Computed values

compound; space group; case; functional; remark; result
gas-phase bond fission of AlClBr2 yielding AlBr2 + Cl; -; -; ωB97M-V//ωB97X-D3(BJ); not checked against measurements; energy required to break the bond at T = 0 K 4.94 eV
the gas-phase dissociative electron attachment e⁻ + SiH2(NMe2)2 → SiH2(NMe2)⁻ + NMe2; -; -; CCSD(T)//ωB97X-D3(BJ); not checked against measurements; minimum energy thermochemically required for the reaction at 0 K 2.89 eV
Ta3P; #133; -; r2SCAN+rVV10//rev-vdW-DF2; not checked against measurements; ΔH_f(298 K) from Ta(s) and P(s, black), harmonic approximation -0.682 eV/atom
PH3 adsorbed on bare Ir(111); -; coverage 0.98 per nm², reacted: split into PH2 (on Ir) and H (on Ir), 1 P-H bond opened; rev-vdW-DF2; "the same calculation in r2SCAN+rVV10 missed its lab check; other products may be lower"; reactive adsorption energy E_ads vs. gas-phase adsorbate (more negative = stronger binding) -2.40 eV
monoclinic HfO2; P21/c; interstitial Pd; HSE; "a lower state may be missing; less sure for a partly filled d or f shell; the host's gap may be too narrow; this method missed its lab check"; "(2-/0) defect level above the top of the valence band 5.00 eV; (2-/0) defect level below the bottom of the conduction band 0.68 eV"
wurtzite GaN with Ge on 18.8% of the cation sites and compensating vacancies on 6.25% of the cation sites; -; stress-free, one quasi-random Ga36Ge9N48 cell; GGA-PBEsol; not checked against measurements; "ε_11^S (static, ⊥ c) 10.37; static dielectric constant parallel to c at constant strain, ε_∥^S 11.53"
reaction H2* + I* → HI* + H* on Al-terminated γ-TiAl(110); -; -; harmonic transition-state theory on rev-vdW-DF2; "this method missed its lab check on barriers; probably too high; only an estimate, as no saddle converged"; "log10 of the forward reaction rate per site in s⁻¹ at unit coverages and 200 °C -5.1; log10 of the forward reaction rate per site in s⁻¹ at unit coverages and 300 °C -2.3; log10 of the forward reaction rate per site in s⁻¹ at unit coverages and 400 °C -0.3; log10(k_rev/s⁻¹) at 300 °C, per site at unit coverages 5.7"
4H-SiC; P63mc; interstitial B, net spin 1 μB at charge 0 and 0 μB at charge -1; r2SCAN + one-dimensional multiphonon theory with HSE06 coupling; "one charge is never the lowest (negative U); such values missed their lab check badly, and real capture can be far faster"; electron capture cross section by direct multiphonon emission at 300 K for the defect in charge state 0 6.8e-15 cm²